Calculated properties

According to transition-state theory on HSE06-D3(BJ)//r2SCAN+rVV10, the reaction [C4H9S]* + MoCl5 → Cl* + [C4H9S]MoCl4 at a full inhibitor layer of butanethiol (bound by BuSH + F* → C4H9S* + HF; 4.2 per nm²) on non-crystalline HfO2 with an areal fluorine density of 6.7 atoms nm⁻² (1.19 nm² surface unit cell, gas-phase pressure of 10 Pa) (remark: not checked against measurements; from a constrained structure, not a true saddle; one patch of a glass that a learned potential made; the slab has a lower form; the top may be a constrained point on the way into the layer; with estimated vibrations) has an Ea(from adsorbed state, 400 °C) in the Arrhenius rate law of 0.65 eV. At the transition-state theory on rev-vdW-DF2//r2SCAN+rVV10 level, the reaction [C7H8N]* + MoO2Cl2 → Cl* + [C7H8N]MoO2Cl at a full inhibitor layer of p-toluidine (bound by toluidine → C7H8N* + ½ H2; 5.6 per nm²) on bare TiN(100) (1.78 nm² cell, gas at 10 Pa) (remark: not checked against measurements; from a constrained structure, not a true saddle; other bonds change too; the top may be a constrained point on the way into the layer; with estimated vibrations) shows a log10 k_fwd (k_fwd in s⁻¹, adsorbed reactant) at 400 °C of -28.4. At the transition-state theory on optB88-vdW//r2SCAN+rVV10 level, the reaction MoOCl4 → MoOCl3* + Cl* on Ru(0001), with a full layer of H in fcc hollows (1.01 nm² cell, gas at 10 Pa) (remark: r2SCAN+rVV10 missed its lab check on sticking probabilities; another reaction may be faster; crowded by its periodic images; the adsorbed molecule is an ion; the product can fall back, so it assumes a further step that takes 1 s; the saddle may be that of another motion) shows a base-10 logarithm of the per-site net rate in s⁻¹ at 150 °C, assuming no competing reactions of -10.1, a base-10 logarithm of the per-site net rate in s⁻¹ at 250 °C, assuming no competing reactions of -10.5, a base-10 logarithm of the per-site net rate in s⁻¹ at 350 °C, assuming no competing reactions of -10.7 and a base-10 logarithm of the per-site net rate in s⁻¹ at 450 °C, assuming no competing reactions of -10.8. At the r2SCAN+rVV10 level, the reaction [C8H20NSi]* + Ru(EtCp)2 → EtCp* + [C8H20NSi]Ru(EtCp)* (Ru(EtCp)2 = bis(ethylcyclopentadienyl)ruthenium) at a full inhibitor layer of butyl(dimethylamino)dimethylsilane (bound by SiMe2(nBu)(NMe2) → SiC8H20N* + ½ H2; 1.3 per nm²), less one molecule per cell, on bare copper(111) (simulation cell cross-section 1.48 nm²) (remark: not checked against measurements; from a constrained structure, not a true saddle) shows a ΔETS (vs. separated reactants) of 3.78 eV and an activation energy Ea referenced to the adsorbed state of 4.89 eV. At the transition-state theory on optB88-vdW//r2SCAN+rVV10 level, the reaction WF6 → WF5* + F* on bare tungsten(110) (1.13 nm² surface unit cell, gas-phase pressure of 10 Pa) (remark: r2SCAN+rVV10 missed its lab check on sticking probabilities; a lower, reacted state exists) shows a base-10 logarithm of the per-site net rate in s⁻¹ at 150 °C, assuming no competing reactions of 4.2, a base-10 logarithm of the per-site net rate in s⁻¹ at 250 °C, assuming no competing reactions of 4.1, a base-10 logarithm of the per-site net rate in s⁻¹ at 350 °C, assuming no competing reactions of 4.1 and a base-10 logarithm of the per-site net rate in s⁻¹ at 450 °C, assuming no competing reactions of 4.1. According to transition-state theory on optB88-vdW//r2SCAN+rVV10, the reaction [C2H6N]* + Ru(EtCp)2 → EtCp* + [C2H6N]Ru(EtCp) (Ru(EtCp)2 = bis(ethylcyclopentadienyl)ruthenium) at a full inhibitor layer of (dimethylamino)trimethylsilane (bound by SiMe3(NMe2) → SiC3H9* + C2H6N*; 0.7 per nm²) on dehydrated amorphous SiO2 with 1.4 free OH groups per nm² and strained, exposed Si atoms (1.45 nm² surface unit cell, gas-phase pressure of 10 Pa) (remark: not checked against measurements; a higher saddle may lie on the way; from a constrained structure, not a true saddle; one patch of a glass that a learned potential made; the slab has a lower form; with estimated vibrations) has a base-10 logarithm of the per-site net rate in s⁻¹ at 150 °C, assuming no competing reactions of -40.7, a base-10 logarithm of the per-site net rate in s⁻¹ at 250 °C, assuming no competing reactions of -32.9 and a base-10 logarithm of the per-site net rate in s⁻¹ at 350 °C, assuming no competing reactions of -28.2.